Computed values

With DFT (PBEsol), we obtain for As substituting for Te (next to 4 Ge and 2 Sn) in Sn3Ge3Se4Te2 (Cm) (1 in 6) (remark: doubtful) a ΔE<sub>sub</sub> of 0.52 eV.
Calculations on Ga substituting for Al in Y2Cu3Zn4Al (P-4m2) (1 in 4) with PET-OMAD-S (machine-learned potential) yield a ΔE<sub>sub</sub> of -0.07 eV.
With HSE06 hybrid DFT, we obtain for Bi substituting for Ta in B-Ta<sub>2</sub>O<sub>5</sub> (C2/c) (1 of 8 replaced) a ΔE<sub>sub</sub> of 8.47 eV.
With WC, we obtain for P substituting for O in Cu<sub>6</sub>ZnO<sub>8</sub> (I4/mmm) (1 of 16 replaced) (remark: doubtful: it includes the strain energy of another functional's geometry) a ΔE<sub>sub</sub> of 2.55 eV.
With DFT-LDA, we obtain for O substituting for N (site 2 of 2) in Ga6N2PAs3 (P1) (1 in 4) (remark: doubtful: it includes the strain energy of another functional's geometry) a ΔE<sub>sub</sub> of -1.78 eV.
With HSE06 hybrid DFT, we obtain for Pb substituting for Sn (next to 8 In and 4 Sn) in In<sub>4</sub>Sn<sub>5</sub> (I4/mmm) (1 of 15 replaced) (remark: doubtful: it includes the strain energy of another functional's geometry) a ΔE<sub>sub</sub> of -0.12 eV.
With r2SCAN+rVV10, we obtain for Br substituting for S (site 3 of 3) in La<sub>3</sub>TiAlS<sub>7</sub> (P6<sub>3</sub>) (1 of 14 replaced) (remark: doubtful: it includes the strain energy of another functional's geometry) a ΔE<sub>sub</sub> of 0.51 eV.
Calculations on Zn substituting for Pt (site 1 of 3) in Ba<sub>2</sub>Pt<sub>4</sub>Ga<sub>3</sub>Sb (C222) (1 of 12 replaced) with r2SCAN meta-GGA yield a ΔE<sub>sub</sub> of 1.21 eV.
Calculations on Ni substituting for Ta (site 2 of 2) in 6R-TaS<sub>2</sub> (1 of 8 replaced) with MACE-MPA-0 (machine-learned potential) (remark: doubtful: it includes the strain energy of another functional's geometry) yield a ΔE<sub>sub</sub> of 3.46 eV.
With DFT-LDA, we obtain for Sn substituting for Ga (site 3 of 4) in ordered GaP<sub>0.5</sub>As<sub>0.5</sub> (P1) (+2% (010) biaxial strain ({110} of the parent cubic lattice), 1 out of 16 replaced) (remark: doubtful: it includes the strain energy of another functional's geometry) a ΔE<sub>sub</sub> of 1.32 eV.
Calculations on Pb substituting for Bi (site 1 of 2) in Ca8Bi5S (I-4) (1 in 10) with r2SCAN meta-GGA yield a ΔE<sub>sub</sub> of 1.21 eV.
Calculations on Sc substituting for Y in CaY2Pd (P4/mmm) (1 in 16) with optB88-vdW (remark: doubtful: it includes the strain energy of another functional's geometry) yield a ΔE<sub>sub</sub> of 0.17 eV.
Calculations on Rh substituting for W in hexagonal WSi2 (P6222) (1 in 9) with MS-B86bl (remark: doubtful: it includes the strain energy of another functional's geometry) yield a ΔE<sub>sub</sub> of 0.83 eV.
With HSE06+D3(BJ), we obtain for Bi substituting for Te in HfSTe (P-3m1) (1 in 8) (remark: doubtful) a ΔE<sub>sub</sub> of 1.66 eV.
Calculations on Au substituting for Co (next to 6 Co, 2 Ni and 4 Pd) in Co<sub>3</sub>PdNi<sub>4</sub> (Pmm2) (1 of 12 replaced) with MACE-MPA-0 (machine-learned potential) yield a ΔE<sub>sub</sub> of 0.59 eV.
With r2SCAN+SOC, we obtain for Se substituting for B in TiB (Pnma) (1 in 16) (remark: doubtful: it includes the strain energy of another functional's geometry) a ΔE<sub>sub</sub> of 1.36 eV.